Calculated properties

When C_N (3-fold site) in GaB₂N₃ [#44] (1-in-15 replacement) is calculated with r2SCAN meta-GGA, the substitutional energy is 3.9 eV.

We ran r2SCAN meta-GGA on Zr_Nb in NbTaHfC₃ [#156] (1-in-4 replacement) (remark: doubtful: it includes the strain energy of another functional's geometry) and found that its substitutional energy is -0.8 eV.

When Au_Ag in AgMg [#123] ((001)-oriented, in-plane biaxial strain of +1.5%, 1 of 16 sites doped) is calculated with PET-OMat-S (machine-learned potential), the substitutional energy is -0.8 eV.

When Sb_Sn in ordered Sn₀.₃₇₅Si₀.₁₂₅Ge₀.₅ [#215] (1-in-12 replacement) is calculated with MACE-MPA-0 (machine-learned potential), the substitutional energy is 0.2 eV.

We ran GGA-PBEsol on Cl_O (site 2 of 3) in SnSi₂O₆ [#5] (1-in-24 replacement) and found that its substitutional energy is 4.5 eV.

We ran GGA-PBEsol on Al substituting for Mg (site 2 of 3) in Mg3PAs [Pm] (1 in 18) and found that its substitutional energy is 0.9 eV.

When Ti substituting for In (4-fold site) in In2CS [P3m1] (under +1% of biaxial strain in the (0001) plane (on the ordered crystal's own axes), 1 in 18) is calculated with GGA-PBE (remark: doubtful: it includes the strain energy of another functional's geometry), the substitutional energy is -1.0 eV.

When Al substituting for Mo in WMoS2Te2 [Cm] (1 in 6) is calculated with r2SCAN+rVV10 (remark: doubtful: it includes the strain energy of another functional's geometry), the substitutional energy is 2.7 eV.

When P_Se (3-fold site) in ordered BiSbSe₁.₅Te₁.₅ [#2] (1-in-9 replacement) is calculated with PET-OMAD-S (machine-learned potential), the substitutional energy is 1.0 eV.

When Sb substituting for Te in Mo2S3Te [P-6m2] (1 in 6) is calculated with PBE+D3(BJ), the substitutional energy is 0.5 eV.

We ran SCAN on Sn_Ti in ordered Hf₀.₅Zr₀.₂₅Ti₀.₂₅N [#10] (1-in-4 replacement) (remark: doubtful: it includes the strain energy of another functional's geometry) and found that its substitutional energy is 6.9 eV.

When Bi_W in ordered W₀.₅Mo₀.₅N [#25] (1-in-8 replacement) is calculated with PET-OMAD-S (machine-learned potential), the substitutional energy is 4.0 eV.